K1 Na2 S3 Sb1 Se1 in #8 was studied in PBEsol (remark: doubtful), where its mean electron effective mass equals 0.87 m_e.
Within PBEsol, Lu1 N1 O2 Ti1 in #24 is found to have a mean electron effective mass of 0.70 m_e.
Within PBEsol, Sr3Ca3PbS8 in R-3m (remark: doubtful: the gap is so narrow that the bands may be inverted) is found to have a mean electron effective mass of 0.22 m_e.
CsIrSe2 in R-3m was studied in mBJ, where its mean electron effective mass equals 0.41 m_e.